DFT results

When the aqueous cleavage of the Si-O bond of SiF3-OSi(NH2)3 (a cluster model of silicon oxynitride) by water (3 further explicit waters, in pure water, associative path) is calculated with ωB97M-V/SMD//B3LYP-D4 (remark: this method missed its lab check), the ΔG(INT3, adduct) vs. separated reactants at 25 °C is 22.0 kJ mol⁻¹, the TS4 Gibbs energy ΔG referenced to the separate reactants at 25 °C (Si–O bond rupture) is 26.3 kJ mol⁻¹ and the Gibbs energy ΔG of the post-reactive complex relative to the reactants at infinite separation (25 °C) is -27.2 kJ mol⁻¹. When the aqueous cleavage of the Si-O bond of SiF3-OSiH3 (a cluster model of SiO2) by water (helped by NH4⁺) (3 further explicit waters, etchant at 1 mol/L, associative path) is calculated with ωB97M-V/C-PCM//B3LYP-D4 (remark: this method missed its lab check), the ΔG(INT3, adduct) vs. separated reactants at 25 °C is 42.3 kJ mol⁻¹, the TS4 Gibbs energy ΔG referenced to the separate reactants at 25 °C (Si–O bond rupture) is 48.3 kJ mol⁻¹ and the Gibbs energy ΔG of the post-reactive complex relative to the reactants at infinite separation (25 °C) is 39.8 kJ mol⁻¹. When the aqueous cleavage of the Si-N bond of SiF3-N(SiH3)2 (a cluster model of silicon nitride) by HF with HCl (3 further explicit waters, etchant at 1 mol/L, its parts already together, associative path) is calculated with r²SCAN-D4/SMD//B3LYP-D4 (remark: this method missed its lab check), the ΔG(INT3, adduct) vs. separated reactants at 25 °C is -10.1 kJ mol⁻¹, the TS4 Gibbs energy ΔG referenced to the separate reactants at 25 °C (Si–N bond rupture) is -2.0 kJ mol⁻¹ and the Gibbs energy ΔG of the post-reactive complex relative to the reactants at infinite separation (25 °C) is -43.9 kJ mol⁻¹. When Si–N bond cleavage by HF together with H3O⁺ in the silicon nitride cluster model SiF3-NHSi(OH)3 in aqueous solution (3 further explicit waters, etchant at 1 mol/L, its parts already together, associative path) is calculated with r²SCAN-D4/SMD//B3LYP-D4 (remark: this method missed its lab check), the ΔG(INT3, adduct) vs. separated reactants at 25 °C is -30.7 kJ mol⁻¹, the G(TS4) − G(separated reactants) for Si–N cleavage with H transfer at 25 °C is -0.6 kJ mol⁻¹ and the Gibbs energy ΔG of the post-reactive complex relative to the reactants at infinite separation (25 °C) is -56.1 kJ mol⁻¹. We ran ωB97M-V/C-PCM//B3LYP-D4 on HF2⁻-mediated Zr–O bond cleavage in the Zr(OH)3-OSi(OH)3 cluster model of zirconium silicate in aqueous solution (3 further explicit waters, etchant at 1 mol/L, a path on which the metal first binds the new group) (remark: this method missed its lab check; includes the metal's uptake of water; the metal may hold too few waters; forms with a further bridge, which can be much lower, were left out) and found that its IM3 free energy (ΔG) measured from the separate reactants at 25 °C with a new group other than water attached to the metal before bond cleavage is -113.5 kJ mol⁻¹, its TS4 Gibbs energy ΔG referenced to the separate reactants at 25 °C (Zr–O bond rupture) is -76.2 kJ mol⁻¹ and its Gibbs energy ΔG of the post-reactive complex relative to the reactants at infinite separation (25 °C) is -111.7 kJ mol⁻¹. We ran ωB97M-V/C-PCM//B3LYP-D4 on combined attack by HF(aq) and H3O⁺(aq) on the SiON model cluster Si(NH2)2(OH)-OSiH3 with rupture of the Si–O bond (3 further explicit waters, etchant at 1 mol/L, its parts already together, associative path) (remark: this method missed its lab check) and found that its ΔG(INT3, adduct) vs. separated reactants at 25 °C is -119.8 kJ mol⁻¹, its ΔG(separated reactants → adduct Int4) at 25 °C is -87.7 kJ mol⁻¹, its relative Gibbs energy of intermediate 5 (adduct, 25 °C, separated reactants = 0) is -94.7 kJ mol⁻¹, its ΔG(isolated reactants → TS6) at 25 °C with the Si-O bond breaking in TS6 is -85.2 kJ mol⁻¹ and its Gibbs energy ΔG of the post-reactive complex relative to the reactants at infinite separation (25 °C) is -109.1 kJ mol⁻¹. We ran ωB97M-V/C-PCM//B3LYP-D4 on the aqueous cleavage of the Si-N bond of SiF2-NH in the ring SiF2NH(SiH2NH)2 (a cluster model of silicon nitride) by F⁻ (3 further explicit waters, etchant at 1 mol/L, associative path) (remark: this method missed its lab check) and found that its ΔG(INT3, adduct) vs. separated reactants at 25 °C is -4.0 kJ mol⁻¹, its TS4 Gibbs energy ΔG referenced to the separate reactants at 25 °C (Si–N bond rupture) is -1.4 kJ mol⁻¹ and its Gibbs energy ΔG of the post-reactive complex relative to the reactants at infinite separation (25 °C) is -47.4 kJ mol⁻¹. When the aqueous cleavage of the Si-N bond of SiF3-NHSiH3 (a cluster model of silicon nitride) by water (helped by F⁻) (3 further explicit waters, etchant at 1 mol/L, associative path) is calculated with ωB97M-V/C-PCM//B3LYP-D4 (remark: this method missed its lab check), the ΔG(INT3, adduct) vs. separated reactants at 25 °C is -58.9 kJ mol⁻¹, the TS4 Gibbs energy ΔG referenced to the separate reactants at 25 °C (Si–F bond rupture) is 14.1 kJ mol⁻¹, the ΔG(separated reactants → adduct Int4) at 25 °C is -21.4 kJ mol⁻¹, the Gibbs energy of the fifth transition state relative to the separated reactants (Si-O forms, 25 °C) is 5.2 kJ/mol, the relative Gibbs energy of intermediate 5 (adduct, 25 °C, separated reactants = 0) is -25.0 kJ mol⁻¹ and the Gibbs energy of the sixth transition state relative to the separated reactants (Si-N breaks and H transfer, 25 °C) is -13.9 kJ/mol. When the Si-N cleavage reaction in the SiN_x wet etch by aqueous H3PO4 (model cluster Si(NH2)3-NHSiF3) (3 further explicit waters, etchant at 1 mol/L, associative path) is calculated with r²SCAN-D4/SMD//B3LYP-D4 (remark: this method missed its lab check), the ΔG(INT3, adduct) vs. separated reactants at 25 °C is -19.9 kJ mol⁻¹, the TS4 Gibbs energy ΔG referenced to the separate reactants at 25 °C (Si–N bond rupture) is -14.6 kJ mol⁻¹ and the Gibbs energy ΔG of the post-reactive complex relative to the reactants at infinite separation (25 °C) is -63.5 kJ mol⁻¹. We ran r²SCAN-D4/SMD//B3LYP-D4 on the aqueous cleavage of the Si-O bond of SiF2-O in the ring SiF2O(SiH2O)4 (a cluster model of SiO2) by acid hydrolysis with H3O⁺ (3 further explicit waters, etchant at 1 mol/L, associative path) (remark: this method missed its lab check; probably too high, as the hydronium must stay beside the bond) and found that its ΔG(INT3, adduct) vs. separated reactants at 25 °C is 70.2 kJ mol⁻¹, its TS4 Gibbs energy ΔG referenced to the separate reactants at 25 °C (Si–O bond rupture) is 74.8 kJ mol⁻¹ and its Gibbs energy ΔG of the post-reactive complex relative to the reactants at infinite separation (25 °C) is 48.2 kJ mol⁻¹. We ran ωB97M-V/SMD//B3LYP-D4 on HF2⁻-mediated Si–N bond breaking in the Si(OH)3-NHSiF3 cluster model of silicon nitride in water (3 further explicit waters, etchant at 1 mol/L, associative path) (remark: this method missed its lab check) and found that its ΔG(INT3, adduct) vs. separated reactants at 25 °C is 13.3 kJ mol⁻¹, its TS4 Gibbs energy ΔG referenced to the separate reactants at 25 °C (Si–N bond rupture) is 14.6 kJ mol⁻¹ and its Gibbs energy ΔG of the post-reactive complex relative to the reactants at infinite separation (25 °C) is -21.1 kJ mol⁻¹. When Si–C bond cleavage in the SiC or SiCO cluster model Si(OH)F2-CH2SiH3 by HF2⁻ in aqueous solution (3 further explicit waters, etchant at 1 mol/L, associative path) is calculated with ωB97M-V/SMD//B3LYP-D4 (remark: this method missed its lab check), the ΔG(INT3, adduct) vs. separated reactants at 25 °C is 5.0 kJ mol⁻¹, the Gibbs energy of the fourth transition state relative to the separated reactants (Si-C breaks and H transfer, 25 °C) is 106.9 kJ/mol and the Gibbs energy ΔG of the post-reactive complex relative to the reactants at infinite separation (25 °C) is -100.8 kJ mol⁻¹. When the aqueous cleavage of the Si-N bond of SiF3-N(SiH3)2 (a cluster model of silicon nitride) by water (helped by H2PO4⁻) (3 further explicit waters, etchant at 1 mol/L, associative path) is calculated with LC-ωPBE-D3(BJ)/SMD//B3LYP-D4 (remark: this method missed its lab check), the ΔG(INT3, adduct) vs. separated reactants at 25 °C is -13.5 kJ mol⁻¹, the G(TS4) − G(separated reactants) for H transfer at 25 °C is 11.2 kJ mol⁻¹, the ΔG(separated reactants → adduct Int4) at 25 °C is 3.0 kJ mol⁻¹ and the Gibbs energy ΔG of the post-reactive complex relative to the reactants at infinite separation (25 °C) is -35.5 kJ mol⁻¹. We ran LC-ωPBE-D3(BJ)/SMD//B3LYP-D4 on the aqueous cleavage of the Si-N bond of Si(NH2)2(OH)-NHSiH3 (a cluster model of silicon nitride) by two HF (3 further explicit waters, etchant at 1 mol/L, its parts already together, associative path) (remark: this method missed its lab check) and found that its ΔG(INT3, adduct) vs. separated reactants at 25 °C is -104.2 kJ mol⁻¹, its ΔG(separated reactants → adduct Int4) at 25 °C is -65.5 kJ mol⁻¹, its Gibbs free energy of TS5 (H transfer) relative to the separated reactants at 25 °C is -60.5 kJ mol⁻¹, its relative Gibbs energy of intermediate 5 (adduct, 25 °C, separated reactants = 0) is -63.8 kJ mol⁻¹, its ΔG(isolated reactants → TS6) at 25 °C with the Si-N bond breaking in TS6 is -49.9 kJ mol⁻¹ and its Gibbs energy ΔG of the post-reactive complex relative to the reactants at infinite separation (25 °C) is -129.1 kJ mol⁻¹. We ran ωB97M-V/SMD//B3LYP-D4 on the reaction in which HF2⁻, accompanied by NH4⁺, splits the Si–N bond of the silicon nitride model fragment Si(NH2)3-N(SiH3)2 in an aqueous medium (3 further explicit waters, etchant at 1 mol/L, its parts already together, associative path) (remark: this method missed its lab check) and found that its ΔG(INT3, adduct) vs. separated reactants at 25 °C is -55.7 kJ mol⁻¹, its G(TS4) − G(separated reactants) for Si–N cleavage with H transfer at 25 °C is 27.0 kJ mol⁻¹ and its Gibbs energy ΔG of the post-reactive complex relative to the reactants at infinite separation (25 °C) is -71.3 kJ mol⁻¹. When aqueous Ge–N bond cleavage by H2O2 (O–O bond intact) in the Ge(OH)3-NH2 cluster model of an oxidized germanium nitride surface (3 further explicit waters, etchant at 1 mol/L, associative path) is calculated with ωB97M-V/C-PCM//B3LYP-D4 (remark: this method missed its lab check), the ΔG(INT3, adduct) vs. separated reactants at 25 °C is 9.0 kJ mol⁻¹, the TS4 Gibbs energy ΔG referenced to the separate reactants at 25 °C (Ge–O bond rupture) is 12.4 kJ mol⁻¹, the ΔG(separated reactants → adduct Int4) at 25 °C is -24.7 kJ mol⁻¹, the relative Gibbs energy of transition state 5 (Ge–N scission, 25 °C, separated reactants = 0) is 9.6 kJ mol⁻¹ and the Gibbs energy ΔG of the post-reactive complex relative to the reactants at infinite separation (25 °C) is -14.8 kJ mol⁻¹. When the reaction of Si(NH2)3-NHSiH3 (Si3N4 cluster model) with two HF in water to break the Si–N bond (3 further explicit waters, etchant at 1 mol/L, its parts already together, associative path) is calculated with LC-ωPBE-D3(BJ)/SMD//B3LYP-D4 (remark: this method missed its lab check), the ΔG(INT3, adduct) vs. separated reactants at 25 °C is -97.2 kJ mol⁻¹, the ΔG(separated reactants → adduct Int4) at 25 °C is -60.2 kJ mol⁻¹, the Gibbs free energy of TS5 (H transfer) relative to the separated reactants at 25 °C is -53.8 kJ mol⁻¹, the relative Gibbs energy of intermediate 5 (adduct, 25 °C, separated reactants = 0) is -57.9 kJ mol⁻¹, the ΔG(isolated reactants → TS6) at 25 °C with the Si-N bond breaking in TS6 is -46.8 kJ mol⁻¹ and the Gibbs energy ΔG of the post-reactive complex relative to the reactants at infinite separation (25 °C) is -104.9 kJ mol⁻¹. We ran LC-ωPBE-D3(BJ)/SMD//B3LYP-D4 on the Si-N cleavage reaction in the SiN_x wet etch by aqueous H2SO4 (model cluster Si(NH2)2(OH)-NHSiH3) (3 further explicit waters, etchant at 1 mol/L, its parts already together, associative path) (remark: this method missed its lab check) and found that its ΔG(INT3, adduct) vs. separated reactants at 25 °C is -90.3 kJ mol⁻¹, its ΔG(separated reactants → adduct Int4) at 25 °C is -81.8 kJ mol⁻¹, its Gibbs energy of the fifth transition state relative to the separated reactants (Si-O forms, 25 °C) is -55.6 kJ/mol, its relative Gibbs energy of intermediate 5 (adduct, 25 °C, separated reactants = 0) is -111.4 kJ mol⁻¹, its ΔG(isolated reactants → TS6) at 25 °C with the Si-N bond breaking in TS6 is -81.8 kJ mol⁻¹ and its Gibbs energy ΔG of the post-reactive complex relative to the reactants at infinite separation (25 °C) is -115.0 kJ mol⁻¹. We ran r²SCAN-D4/SMD//B3LYP-D4 on the aqueous cleavage of the Si-N bond of Si(NH2)F2-N(SiH3)2 (a cluster model of silicon nitride) by HF (3 further explicit waters, etchant at 1 mol/L, associative path) (remark: this method missed its lab check) and found that its ΔG(INT3, adduct) vs. separated reactants at 25 °C is -63.3 kJ mol⁻¹, its TS4 Gibbs energy ΔG referenced to the separate reactants at 25 °C (Si–N bond rupture) is -44.4 kJ mol⁻¹ and its Gibbs energy ΔG of the post-reactive complex relative to the reactants at infinite separation (25 °C) is -77.5 kJ mol⁻¹. We ran LC-ωPBE-D3(BJ)/SMD//B3LYP-D4 on the aqueous cleavage of the Si-N bond of Si(NH2)3-NHSi(CH3)3 (a cluster model of SiCN) by water (3 further explicit waters, in pure water, associative path) (remark: this method missed its lab check) and found that its ΔG(INT3, adduct) vs. separated reactants at 25 °C is 3.3 kJ mol⁻¹, its TS4 Gibbs energy ΔG referenced to the separate reactants at 25 °C (Si–N bond rupture) is 13.5 kJ mol⁻¹ and its Gibbs energy ΔG of the post-reactive complex relative to the reactants at infinite separation (25 °C) is -42.6 kJ mol⁻¹. We ran ωB97M-V/SMD//B3LYP-D4 on hydrolytic Si–N scission by the acid H3O⁺(aq) in a Si(NH2)3-NHSiH3 cluster representing silicon nitride (3 further explicit waters, etchant at 1 mol/L, associative path) (remark: this method missed its lab check) and found that its ΔG(INT3, adduct) vs. separated reactants at 25 °C is -24.5 kJ mol⁻¹, its G_rel of the 4th TS (3 hydrogen transfers, 25 °C, zero at separated reactants) is -11.3 kJ mol⁻¹, its ΔG(separated reactants → adduct Int4) at 25 °C is -95.8 kJ mol⁻¹, its relative Gibbs energy of intermediate 5 (adduct, 25 °C, separated reactants = 0) is -48.9 kJ mol⁻¹, its Gibbs energy of the sixth transition state relative to the separated reactants (H transfer, 25 °C) is -46.6 kJ/mol and its Gibbs free energy of intermediate 6 (adduct) relative to the separated reactants at 25 °C is -63.9 kJ mol⁻¹. When the aqueous cleavage of the Si-N bond of Si(NH2)3-N(SiH3)2 (a cluster model of silicon nitride) by HF (3 further explicit waters, etchant at 1 mol/L, associative path) is calculated with r²SCAN-D4/SMD//B3LYP-D4 (remark: this method missed its lab check), the ΔG(INT3, adduct) vs. separated reactants at 25 °C is -57.8 kJ mol⁻¹, the G_rel of the 4th TS (2 hydrogen transfers, 25 °C, zero at separated reactants) is 4.4 kJ mol⁻¹, the ΔG(separated reactants → adduct Int4) at 25 °C is 4.1 kJ mol⁻¹ and the Gibbs energy ΔG of the post-reactive complex relative to the reactants at infinite separation (25 °C) is -79.9 kJ mol⁻¹. When the aqueous cleavage of the Si-N bond of Si(NH2)3-NHSi(CH3)3 (a cluster model of SiCN) by acid hydrolysis with H3O⁺ (3 further explicit waters, etchant at 1 mol/L, associative path) is calculated with LC-ωPBE-D3(BJ)/SMD//B3LYP-D4 (remark: this method missed its lab check), the ΔG(INT3, adduct) vs. separated reactants at 25 °C is -90.8 kJ mol⁻¹, the ΔG(separated reactants → adduct Int4) at 25 °C is -41.6 kJ mol⁻¹, the Gibbs free energy of TS5 (H transfer) relative to the separated reactants at 25 °C is -38.9 kJ mol⁻¹, the relative Gibbs energy of intermediate 5 (adduct, 25 °C, separated reactants = 0) is -68.6 kJ mol⁻¹ and the Gibbs energy ΔG of the post-reactive complex relative to the reactants at infinite separation (25 °C) is -120.6 kJ mol⁻¹. We ran PBE0-D3(BJ)/SMD//B3LYP-D4 on the Si-N cleavage reaction in the SiN_x wet etch by aqueous HF (model cluster Si(NH2)2F-NHSiH3) (4 further explicit waters, etchant at 1 mol/L, associative path) (remark: this method missed its lab check) and found that its ΔG(INT3, adduct) vs. separated reactants at 25 °C is -69.9 kJ mol⁻¹, its ΔG(separated reactants → adduct Int4) at 25 °C is -35.5 kJ mol⁻¹, its relative Gibbs energy of intermediate 5 (adduct, 25 °C, separated reactants = 0) is -39.0 kJ mol⁻¹, its ΔG(isolated reactants → TS6) at 25 °C with the Si-N bond breaking in TS6 is -28.4 kJ mol⁻¹ and its Gibbs energy ΔG of the post-reactive complex relative to the reactants at infinite separation (25 °C) is -70.3 kJ mol⁻¹. When the aqueous cleavage of the Sn-O bond of Sn(OH)3-OSn(OH)3 (a cluster model of SnO2) by oxalic acid (3 further explicit waters, etchant at 1 mol/L, a path on which the metal first binds the new group) is calculated with PBE0-D3(BJ)/SMD//B3LYP-D4 (remark: this method missed its lab check; includes the metal's uptake of water; the metal may hold too few waters; forms with a further bridge, which can be much lower, were left out), the IM3 free energy (ΔG) measured from the separate reactants at 25 °C with a new group other than water attached to the metal before bond cleavage is -137.9 kJ mol⁻¹ and the Gibbs energy ΔG of the post-reactive complex relative to the reactants at infinite separation (25 °C) is -94.8 kJ mol⁻¹. When the aqueous cleavage of the Hf-O bond of Hf(OH)3-OZr(OH)3 (a cluster model of doped or mixed HfO2) by H3PO4 (3 further explicit waters, etchant at 1 mol/L, a path on which the metal first binds the new group) is calculated with ωB97M-V/C-PCM//B3LYP-D4 (remark: this method missed its lab check; includes the metal's uptake of water; the metal may hold too few waters; forms with a further bridge, which can be much lower, were left out), the IM3 free energy (ΔG) measured from the separate reactants at 25 °C with a new group other than water attached to the metal before bond cleavage is -181.7 kJ mol⁻¹, the Gibbs energy of the fourth intermediate relative to the separated reactants (with the bond whole and a new group other than water on the metal, 25 °C) is -130.1 kJ/mol and the Gibbs energy ΔG of the post-reactive complex relative to the reactants at infinite separation (25 °C) is -49.6 kJ mol⁻¹. When the aqueous cleavage of the Si-O bond of SiF3-OB(OH)3⁻ (a cluster model of borosilicate glass) by OH⁻ (3 further explicit waters, etchant at 1 mol/L, associative path) is calculated with LC-ωPBE-D3(BJ)/SMD//B3LYP-D4 (remark: this method missed its lab check; continuum solvation is poor at so high a charge), the ΔG(INT3, adduct) vs. separated reactants at 25 °C is -19.3 kJ mol⁻¹, the TS4 Gibbs energy ΔG referenced to the separate reactants at 25 °C (Si–O bond rupture) is -3.1 kJ mol⁻¹ and the Gibbs energy ΔG of the post-reactive complex relative to the reactants at infinite separation (25 °C) is -43.4 kJ mol⁻¹. We ran LC-ωPBE-D3(BJ)/SMD//B3LYP-D4 on H3PO4 attack on SiF3-OB(OH)3⁻, a cluster representing borosilicate glass, with Si–O bond breaking in aqueous medium (3 further explicit waters, etchant at 1 mol/L, associative path) (remark: this method missed its lab check) and found that its ΔG(INT3, adduct) vs. separated reactants at 25 °C is -13.8 kJ mol⁻¹, its ΔG(separated reactants → adduct Int4) at 25 °C is 9.2 kJ mol⁻¹, its relative Gibbs energy of transition state 5 (Si–O scission, 25 °C, separated reactants = 0) is 13.6 kJ mol⁻¹ and its Gibbs energy ΔG of the post-reactive complex relative to the reactants at infinite separation (25 °C) is -4.4 kJ mol⁻¹. We ran ωB97M-V/C-PCM//B3LYP-D4 on nucleophilic attack by F⁻(aq) on the SiON model cluster Si(OSiH3)3-NHSiH3 with rupture of the Si–N bond (3 further explicit waters, etchant at 1 mol/L, associative path) (remark: this method missed its lab check) and found that its ΔG(INT3, adduct) vs. separated reactants at 25 °C is 23.2 kJ mol⁻¹, its TS4 Gibbs energy ΔG referenced to the separate reactants at 25 °C (Si–N bond rupture) is 29.9 kJ mol⁻¹ and its Gibbs energy ΔG of the post-reactive complex relative to the reactants at infinite separation (25 °C) is -2.2 kJ mol⁻¹. When HF2⁻-mediated Ge–Sn bond scission in the GeSn model cluster GeF3-SnH3 in water (3 further explicit waters, etchant at 1 mol/L, associative path) is calculated with PBE0-D3(BJ)/SMD//B3LYP-D4 (remark: this method missed its lab check), the relative Gibbs energy of IM3 at 25 °C (bond broken, new group bound to the center, separated reactants = 0) is 104.5 kJ mol⁻¹, the G(TS4) − G(separated reactants) for H transfer at 25 °C is 113.7 kJ mol⁻¹ and the Gibbs energy ΔG of the post-reactive complex relative to the reactants at infinite separation (25 °C) is -6.7 kJ mol⁻¹. When H2F3⁻-mediated Si–N bond breaking in the SiF3-NHSiH3 cluster model of silicon nitride in water (3 further explicit waters, etchant at 1 mol/L, associative path) is calculated with PBE0-D3(BJ)/SMD//B3LYP-D4 (remark: this method missed its lab check), the ΔG(INT3, adduct) vs. separated reactants at 25 °C is -51.9 kJ mol⁻¹, the G(TS4) − G(separated reactants) for H transfer at 25 °C is -38.5 kJ mol⁻¹, the ΔG(separated reactants → adduct Int4) at 25 °C is -41.4 kJ mol⁻¹, the relative Gibbs energy of transition state 5 (Si–N scission, 25 °C, separated reactants = 0) is -14.9 kJ mol⁻¹ and the Gibbs energy ΔG of the post-reactive complex relative to the reactants at infinite separation (25 °C) is -54.9 kJ mol⁻¹. When the aqueous reaction Si(NHSiH3)F2-NHSiH3 + F⁻ (Si–N cleavage, SiN_x cluster model) (3 further explicit waters, etchant at 1 mol/L, associative path) is calculated with ωB97M-V/C-PCM//B3LYP-D4 (remark: this method missed its lab check), the ΔG(INT3, adduct) vs. separated reactants at 25 °C is 0.8 kJ mol⁻¹, the TS4 Gibbs energy ΔG referenced to the separate reactants at 25 °C (Si–N bond rupture) is 3.5 kJ mol⁻¹ and the Gibbs energy ΔG of the post-reactive complex relative to the reactants at infinite separation (25 °C) is -37.6 kJ mol⁻¹.